crystal	symmetry	case	method	remark	CBM effective mass [m_e]
Cs4HfTiCl12	R-3m	-	PBEsol	doubtful	4.20
TiSnS4	-	two-dimensional (2D) nanosheet, +2% in-plane biaxial strain	PBE	doubtful: the gap is so narrow that the bands may be inverted	0.55
Na2CuF4	P2_1/c	-1.5% isotropic strain within the (100) plane	PBEsol	doubtful	4.13
GeSiO4	P6_3	-	WC	-	0.56
ScB2N3	Amm2	constrained to the AlB2N3 lattice	rev-vdW-DF2	-	0.57
BaCaTi2O6	I4mm	-	optB86b-vdW	-	0.75
Al2AsSb	R3m	-	PBEsol	-	0.10
TiPtS4	P2/m	-	LAK	doubtful	0.56
YNbO4	P-4m2	at p = 4 GPa	PBEsol	doubtful	0.59
Al6P5As	Cm	-	optB88-vdW	doubtful	0.34
Hf3Zr2S10	-	sheet, +1.5% uniaxial strain along a shortest lattice vector, other dimensions held	RPBE	doubtful	0.56
Pb2HfTiO6	Fm-3m	+2% isotropic strain within the (001) plane	LDA	doubtful	0.25
KAlSiO4	P31c	-	LDA	-	0.48
GaAl3N4	P-43m	-	PW91	-	0.35
Zn2InGa3O8	R-3m	-	SCAN	-	0.24
Sb2AsPO10	C2	[001] axis strained uniaxially by -2.25%	revPBE+D3(BJ)	-	0.56
W2S3Te	Pmc21	-3.6% uniaxial strain along [100]	r²SCAN+rVV10	doubtful	0.47
Sc2InAl2N5	C2/m	-	PBEsol	-	0.56
Ge2Si	I-4m2	-	LDA	-	0.26
PbFCl-type ZrOS	-	+0.75% isotropic strain within the (001) plane	LDA	-	0.40
MgCdZn2Te4	Cm	-	PBE+D3(BJ)	-	0.11
LiNbO3-type MgSiO3	-	+1.2% isotropic strain within the (0001) plane	PBE	-	0.42
Cd3ZnS2Se2	Pm	+1.2% isotropic strain within the (001) plane	PBEsol	-	0.09
CaGa2Se4	I-4	-	LDA	-	0.23
glaserite K3NaS2O8	-	at p = 2.5 GPa	PBEsol	-	0.51
Ge3Si3N8	Pm	at p = 2 GPa	PBEsol	-	0.38
KYHf2O6	Amm2	at 15 GPa	PBEsol	doubtful	0.75
B2NAs	P-6m2	constrained to the B2NP lattice	LDA	doubtful: the gap is so narrow that the bands may be inverted	0.04
CsRbSn2Br6	P4/mmm	-	LDA	doubtful: the gap is so narrow that the bands may be inverted	0.07
Y2InN3	I4/mmm	-	PBE	doubtful	0.28
In3AlO6	R3	-	LDA	-	0.18
Al5PAs4	R3m	+1% biaxial strain in the (0001) plane, other dimensions held	PBEsol	-	0.32